Simulation summary

With PBEsol, we obtain for LiNa<sub>2</sub>BiBr<sub>6</sub> (#146) a conduction-band effective mass of 0.94 mₑ.

With r2SCAN, we obtain for Na<sub>2</sub>LiPO<sub>4</sub> (#121) a conduction-band effective mass of 0.54 mₑ.

Calculations on ordered In<sub>0.6</sub>Ga<sub>0.2</sub>Al<sub>0.2</sub>P (#160) with PBEsol yield a conduction-band effective mass of 0.10 mₑ.

With HLE17, we obtain for LiTaRuSi (#216) a conduction-band effective mass of 0.33 mₑ.

Calculations on YTaN2O (Pmc21) with r2SCAN yield a conduction-band effective mass of 0.65 mₑ.

Calculations on SrZnC<sub>2</sub>O<sub>6</sub> (#148) with BEEF-vdW yield a conduction-band effective mass of 0.96 mₑ.

Calculations on ScAgS2 (P3m1) with r2SCAN yield a conduction-band effective mass of 0.92 mₑ.

Calculations on ZnInGaS<sub>4</sub> (#82) with HSE06 yield a conduction-band effective mass of 0.22 mₑ.

With LDA, we obtain for KRb2TeF (P4/mmm) a conduction-band effective mass of 0.24 mₑ.

With LDA, we obtain for Sr<sub>3</sub>STe<sub>2</sub> (#139) (remark: doubtful) a conduction-band effective mass of 0.32 mₑ.

With r2SCAN, we obtain for LiNaMoS<sub>4</sub> (#82) a conduction-band effective mass of 1.35 mₑ.

With MS2, we obtain for CsBeCl<sub>3</sub> (#36) a conduction-band effective mass of 0.46 mₑ.

With PBEsol, we obtain for TlCaRhI<sub>6</sub> (#149) a conduction-band effective mass of 0.71 mₑ.

Calculations on CsCa4As3 (P4/mmm) with MS0 yield a conduction-band effective mass of 0.45 mₑ.

With r2SCAN, we obtain for Sc<sub>2</sub>S<sub>2</sub>O<sub>6</sub>ClF (#6) (remark: doubtful) a conduction-band effective mass of 1.99 mₑ.

Calculations on ordered Mg<sub>0.2</sub>Zn<sub>0.2</sub>Cd<sub>0.6</sub>Te (#1) with LDA yield a conduction-band effective mass of 0.08 mₑ.

Calculations on Rb<sub>4</sub>AuHCl<sub>2</sub> (#10) with mTASK yield a conduction-band effective mass of 0.92 mₑ.

Calculations on KRhS<sub>2</sub> (#166) with TASK yield a conduction-band effective mass of 0.57 mₑ.

Calculations on ordered In<sub>0.25</sub>Ga<sub>0.75</sub>P<sub>0.5</sub>Sb<sub>0.5</sub> (#38) with TASK yield a conduction-band effective mass of 0.08 mₑ.

With PBEsol, we obtain for YCs2BiSeS3 (Pm) a conduction-band effective mass of 0.37 mₑ.

Calculations on Li<sub>3</sub>VTe<sub>4</sub> (#215) with LDA yield a conduction-band effective mass of 1.48 mₑ.

With r2SCAN, we obtain for Tl<sub>2</sub>GaAl<sub>2</sub>N<sub>5</sub> (#119) (remark: doubtful: the gap is so narrow that the bands may be inverted) a conduction-band effective mass of 0.05 mₑ.

With PBEsol, we obtain for Ba<sub>2</sub>SiF<sub>8</sub> (#12) a conduction-band effective mass of 0.58 mₑ.

Calculations on C3ClN (P21/m) with rVV10 yield a conduction-band effective mass of 1.09 mₑ.

Calculations on CuAgZnTiS4 (I-4) with r2SCAN yield a conduction-band effective mass of 1.36 mₑ.

With BEEF-vdW, we obtain for NaLiO2 (P-6m2) a conduction-band effective mass of 0.68 mₑ.

With r²SCAN+D3(BJ), we obtain for Al<sub>2</sub>PTaO<sub>8</sub> (#65) (remark: doubtful) a conduction-band effective mass of 0.98 mₑ.

With HSE06, we obtain for InBiTe2 (C2/m) (remark: doubtful: the gap is so narrow that the bands may be inverted) a conduction-band effective mass of 0.07 mₑ.

Calculations on AgInGa<sub>4</sub>Te<sub>4</sub>Se<sub>4</sub> (#111) with r²SCAN+D4 yield a conduction-band effective mass of 0.13 mₑ.

Calculations on HgPb<sub>2</sub>I<sub>2</sub>Cl<sub>2</sub> (#8) with HISS yield a conduction-band effective mass of 0.32 mₑ.

With r2SCAN, we obtain for Cu<sub>2</sub>ZnGeTeS<sub>3</sub> (#8) a conduction-band effective mass of 0.13 mₑ.

With LDA, we obtain for Ac4N2O2BrCl (Cm) a conduction-band effective mass of 0.31 mₑ.